a rearranged form of bare C54-TiSi2(001), after adsorbing 7.7 Cl per nm² (1.57 nm² cell) was studied in r2SCAN+rVV10 (remark: a rebuilt layer, which a real surface needn't reach; from a provisional projection), where its mean ICOHP of the intact back bonds to Si, Ti before the modification (surface Si bonded to 1 Cl of the added atoms) equals -2.44 eV and its mean ICOHP of the intact back bonds to Si, Ti after the modification (surface Si bonded to 1 Cl of the added atoms) equals -1.97 eV.